DFT results

[the RPA on a reaction (on r²SCAN's orbitals)] CaCo₂Si₂ [I4/mmm, #139], reaction: emptying_Ca: mean energy to give off all its Ca as a solid by the RPA = 0.68 eV per Ca atom
[a test of r²SCAN's magnetic order (no splitting calculated)] K₂LiMnH₆ [Fm3̄m, #225] (remark: not an altermagnet): mean altermagnetic splitting in HSE06 = 0.000 eV
[r²SCAN, at 300 K with vibrations] Fe₁₃Co₃ [P4/mmm, #123]: volume at 300 K with vibrations by r2SCAN = 11.64 Å³ per atom
[DFT (r2SCAN)] Th₂C₂As [C2/c, #15]: mean linear thermal expansion at 300 K in the full quasi-harmonic approximation by r2SCAN = 6.5 10⁻⁶/K, share of the positive part of the expansion at 300 K that modes with a negative Grüneisen parameter cancel, by r2SCAN = 0.00 %